Computed values

crystal	symmetry	case	theory	lowest optical phonon at the zone centre (negative if imaginary) [cm⁻¹]
Bi4P2Se3	#164	-	LDA	26.45
HfZrPtSe6	#156	applied [11-20]–[1-100] shear of +1.12%	r2SCAN+D3(BJ)	19.56